Simulation summary

According to PBE, a (001) slab of rock-salt NaBr (thickness t = 9.1 Å) has a VBM depth below vacuum of 6.40 eV.
According to PBEsol, a (001) slab of rock-salt RbBr (space group Fm-3m) (thickness t = 6.8 Å) has a VBM depth below vacuum of 5.87 eV.
At the PBE level, a (001) slab of monoclinic MgSiO3 (space group C2/m) (thickness t = 11.1 Å) shows a VBM depth below vacuum of 6.07 eV.
According to rSCAN, a 2D form of HfSTe has a VBM depth below vacuum of 4.76 eV.
At the PBE level, the (110) surface of HfFeSe (space group F-43m) (4.1 Å film) (remark: doubtful) shows a VBM depth below vacuum of 3.58 eV.
At the PBE level, a (001) slab of tetragonal MgTa2O6 (space group P4_2/mnm) (thickness t = 18.4 Å) shows a VBM depth below vacuum of 7.30 eV.
According to HSE06, a 2D form of γ-InSe (space group R3m) (3-layer-thick film) has a VBM depth below vacuum of 5.87 eV.
According to PBEsol, a (110) slab of cubic MgO (space group F-43m) (thickness t = 9.8 Å) has a VBM depth below vacuum of 5.59 eV. As measured, MgO (Fm-3m) has an ionisation energy of 6.7 eV (MIES).
At the LDA level, a 2D form of CdCl2-type NiCl2 (1 layer thick) shows a VBM depth below vacuum of 6.37 eV.
At the PBE0@PBE level, a (100) slab of orthorhombic GaAl2P2N (space group Imm2) (thickness t = 3.6 Å) shows a VBM depth below vacuum of 6.31 eV.
At the PBE level, a 2D form of ordered Sn0.5Ge0.5S shows a VBM depth below vacuum of 4.78 eV.
According to PBE+D3, a 2D form of rhombohedral BiSbTe3 (space group R3m) (1 layer thick) has a VBM depth below vacuum of 4.99 eV.
At the r2SCAN level, a (100) slab of orthorhombic YCrO3 (space group Pnma) (thickness t = 5.6 Å) (remark: not the ground state) shows a VBM depth below vacuum of 4.61 eV.
At the r2SCAN level, a (001) slab of tetragonal KNa2SbS4 (space group I-42m) (thickness t = 7.8 Å) shows a VBM depth below vacuum of 6.52 eV.
At the r2SCAN+rVV10 level, a 2D form of rhombohedral GeSb2SeTe3 (space group R3m) (1 layer thick) (remark: doubtful) shows a VBM depth below vacuum of 4.66 eV.
At the PBEsol level, the (110) surface of rock-salt PbTe (space group Fm-3m) (13.6 Å film) shows a VBM depth below vacuum of 4.74 eV. When PbTe (Fm-3m) is measured, the ionisation energy is 5 eV (sum of gap and electron affinity).